r²SCAN+rVV10 run on Sn2Bi2Te2S3 [P-3m1], orbitals: Bi S Sn Te finished: calculated smallest direct bandgap minus fundamental bandgap of an isolated layer = 0.05 eV, single-layer E_vac − E_VBM (E_vac − EF for a metal) = 5.04 eV, work function difference ΔΦ between the two faces of a free-standing layer = 0.00 eV, calculated ΔEg (free-standing 1L − bulk) = 0.33 eV, 2D magnetization M2D of a freestanding layer = 0 μB per nm²